Simulation summary

With r²SCAN, we obtain for polar orthorhombic (Pca21) Hf0.25Zr0.75O2 with Ti on 6.25% of the cation sites (stress-free, one quasi-random Zr23Hf7Ti2O64 cell, single domain, axis 1 the long one and 3 along the polarization as counted from fluorite) (remark: not checked against measurements) an elastic stiffness C$_{11}$ of 284 GPa, an elastic stiffness C$_{22}$ of 372 GPa, an elastic stiffness C$_{33}$ of 370 GPa, an elastic stiffness C$_{23}$ of 111 GPa, an elastic stiffness C$_{13}$ of 67 GPa and an elastic stiffness C$_{12}$ of 98 GPa. Calculations on polar o-HfO$_2$ co-doped on the cation sublattice with La (6.25%) and W (3.12%) (zero stress, single Hf$_{29}$La$_2$WO$_{64}$ SQS, single domain, axis 1 ∥ long axis, axis 3 ∥ P (fluorite reference)) with r2SCAN+rVV10 (remark: not checked against measurements) yield an elastic stiffness C$_{11}$ of 354 GPa, an elastic stiffness C$_{22}$ of 391 GPa, an elastic stiffness C$_{33}$ of 376 GPa, an elastic stiffness C$_{23}$ of 131 GPa, an elastic stiffness C$_{13}$ of 108 GPa and an elastic stiffness C$_{12}$ of 142 GPa. Calculations on wurtzite GaN doped with 33.3% Nd on the cation sites (fully relaxed, single Ga$_{32}$Nd$_{16}$N$_{48}$ SQS, single domain) with LDA (remark: not checked against measurements) yield an elastic stiffness C$_{11}$ of 202 GPa, an elastic stiffness C$_{12}$ of 113 GPa, an elastic stiffness C$_{13}$ of 115 GPa, an elastic stiffness C$_{33}$ of 225 GPa and an elastic stiffness C$_{44}$ of 46 GPa. With r2SCAN+rVV10, we obtain for polar HfO$_2$ (Pca2_1, No. 29) with 12.5% overall cation-site La occupancy built up by successively filling adjacent cation layers parallel to the bc plane and 3.12% of the O positions left empty to compensate (at zero stress, Hf$_{28}$La$_4$O$_{62}$ supercell without domain walls, tensor axes: 1 long axis, 3 along P (P = 0 in fluorite)) (remark: not checked against measurements) an elastic stiffness C$_{11}$ of 353 GPa, an elastic stiffness C$_{22}$ of 376 GPa, an elastic stiffness C$_{33}$ of 373 GPa, an elastic stiffness C$_{23}$ of 133 GPa, an elastic stiffness C$_{13}$ of 118 GPa and an elastic stiffness C$_{12}$ of 146 GPa. With PBEsol, we obtain for wurtzite GaN with Be on 4.17% of the cation sites and Hf on 4.17% of the cation sites (stress-free, one quasi-random Ga44Be2Hf2N48 cell, single domain) (remark: not checked against measurements) an elastic stiffness C$_{11}$ of 331 GPa, an elastic stiffness C$_{12}$ of 128 GPa, an elastic stiffness C$_{13}$ of 98 GPa, an elastic stiffness C$_{33}$ of 359 GPa and an elastic stiffness C$_{44}$ of 88 GPa. With r²SCAN, we obtain for Gd–Ge co-doped polar o-phase Hf$_{0.5}$Zr$_{0.5}$O$_2$ (Pca2_1) with Gd on 6.25% and Ge on 3.12% of cation sites, compensated by vacancies on 1.56% of O sites (zero stress, single Zr$_{15}$Hf$_{14}$Gd$_2$GeO$_{63}$ SQS, single domain, axis 1 ∥ long axis, axis 3 ∥ P (fluorite reference)) (remark: not checked against measurements) an elastic stiffness C$_{11}$ of 314 GPa, an elastic stiffness C$_{22}$ of 381 GPa, an elastic stiffness C$_{33}$ of 384 GPa, an elastic stiffness C$_{23}$ of 128 GPa, an elastic stiffness C$_{13}$ of 104 GPa and an elastic stiffness C$_{12}$ of 127 GPa. With HSE06, we obtain for wurtzite-type ZnO containing Sn at 2.08% of cation sites and charge-balancing cation vacancies at 2.08% of cation sites (fully relaxed, single Zn$_{46}$SnO$_{48}$ SQS, single domain) (remark: not checked against measurements) an elastic stiffness C$_{11}$ of 200 GPa, an elastic stiffness C$_{12}$ of 115 GPa, an elastic stiffness C$_{13}$ of 96 GPa, an elastic stiffness C$_{33}$ of 192 GPa and an elastic stiffness C$_{44}$ of 42 GPa. Calculations on polar o-HfO$_2$ co-doped on the cation sublattice with Sr (3.12%) and Ta (6.25%) (zero stress, single Hf$_{29}$Ta$_2$SrO$_{64}$ SQS, single domain, axis 1 ∥ long axis, axis 3 ∥ P (fluorite reference)) with r2SCAN+rVV10 (remark: not checked against measurements) yield an elastic stiffness C$_{11}$ of 391 GPa, an elastic stiffness C$_{22}$ of 404 GPa, an elastic stiffness C$_{33}$ of 388 GPa, an elastic stiffness C$_{23}$ of 132 GPa, an elastic stiffness C$_{13}$ of 116 GPa and an elastic stiffness C$_{12}$ of 153 GPa. Calculations on wurtzite ZnO doped with 8.33% Cd on the cation sites ((0001) film, +3% biaxial strain, one Zn$_{44}$Cd$_4$O$_{48}$ SQS, single-domain) with r²SCAN (remark: not checked against measurements) yield an elastic stiffness C$_{11}$ of 192 GPa, an elastic stiffness C$_{12}$ of 110 GPa, an elastic stiffness C$_{13}$ of 101 GPa, an elastic stiffness C$_{33}$ of 149 GPa and an elastic stiffness C$_{44}$ of 42 GPa. With LDA, we obtain for polar o-HfO$_2$ co-doped on the cation sublattice with Al (6.25%) and W (3.12%) (zero stress, single Hf$_{29}$Al$_2$WO$_{64}$ SQS, single domain, axis 1 ∥ long axis, axis 3 ∥ P (fluorite reference)) (remark: not checked against measurements) an elastic stiffness C$_{11}$ of 383 GPa, an elastic stiffness C$_{22}$ of 404 GPa, an elastic stiffness C$_{33}$ of 399 GPa, an elastic stiffness C$_{23}$ of 136 GPa, an elastic stiffness C$_{13}$ of 117 GPa and an elastic stiffness C$_{12}$ of 148 GPa. Calculations on polar orthorhombic (Pca21) HfO2 with Ba on 3.12% of the cation sites and W on 3.12% of the cation sites (stress-free, one quasi-random Hf30BaWO64 cell, single domain, axis 1 the long one and 3 along the polarization as counted from fluorite) with LDA (remark: not checked against measurements) yield an elastic stiffness C$_{11}$ of 380 GPa, an elastic stiffness C$_{22}$ of 394 GPa, an elastic stiffness C$_{33}$ of 361 GPa, an elastic stiffness C$_{23}$ of 139 GPa, an elastic stiffness C$_{13}$ of 118 GPa and an elastic stiffness C$_{12}$ of 158 GPa. Calculations on polar o-Hf$_{0.5}$Zr$_{0.5}$O$_2$ co-doped on the cation sublattice with Sr (6.25%) and Ta (12.5%) (zero stress, single Hf$_{13}$Zr$_{13}$Ta$_4$Sr$_2$O$_{64}$ SQS, single domain, axis 1 ∥ long axis, axis 3 ∥ P (fluorite reference)) with PBEsol (remark: not checked against measurements) yield an elastic stiffness C$_{11}$ of 323 GPa, an elastic stiffness C$_{22}$ of 361 GPa, an elastic stiffness C$_{33}$ of 371 GPa, an elastic stiffness C$_{23}$ of 129 GPa, an elastic stiffness C$_{13}$ of 110 GPa and an elastic stiffness C$_{12}$ of 132 GPa.